First-principles data

crystal & space group & case & theory & remark & result \\
\hline
Ba3Sr3AgZn2 & P31m & Ga substituting for Zn, 1 in 6 & DFT-PBEsol & - & substitution energy -0.5 eV \\
Cr3CN(110) & Cmcm, orthorhombic & 10.5 Å thick & DFT-PBEsol & - & density of states within about 0.2 eV of the Fermi level 0.917 states/eV per atom \\
Ti10CuSb5 & C2, monoclinic & neutral Ti-site vacancy (15-fold site), 32-atom host supercell, chemical potentials taken from the elemental phases & MACE-MPA-0 (machine-learned potential) & - & formation energy 1.5 eV \\
HfFePtAl & F-43m, cubic & - & hybrid DFT (HSE06) & - & density of states within about 0.2 eV of the Fermi level 0.344 states/eV per atom; spin polarisation near the Fermi level 17.05 %; largest spin moment on one atom 1.696 μB \\
Fe2Pd8Au(100) & C2/m, monoclinic & 13.2 Å thick & hybrid DFT (HSE06) & - & density of states within about 0.2 eV of the Fermi level 0.322 states/eV per atom; largest spin moment on one atom 3.842 μB \\
ScCu4In3O8 & P2/m & neutral In vacancy (site 2 of 3), 32-atom cell & revPBE0 & doubtful & calculated widest gap near the Fermi level 0.755 eV; calculated gap between filled and empty levels 0.000 eV \\
ordered CrW0.5Mo0.5C2 & Pmm2, orthorhombic & - & r²SCAN+rVV10 & - & density of states within about 0.4 eV of the Fermi level 0.270 states/eV per atom \\
La5Ag3(110) & P4/mmm, tetragonal & 5.3 Å thick & hybrid DFT (HSE06) & - & calculated band gap 0.0 eV \\